DFT results

With r2SCAN+rVV10, we obtain for F-adsorbed Pd(111) (θ = 15.3 F/nm², initially adsorbate-free surface) (0.79 nm² surface cell) (remark: a rebuilt layer, which a real surface needn't reach; its electronic state is in doubt; r2SCAN+rVV10's magnetism here may be an artefact) a number of broken back bonds per cell of 22. With r2SCAN+rVV10, we obtain for initially bare α-Al2O3(1-102), after replacing 12.3 O per nm² by S (1.22 nm² surface cell) (remark: a rebuilt layer, which a real surface needn't reach) a number of broken back bonds per cell of 15.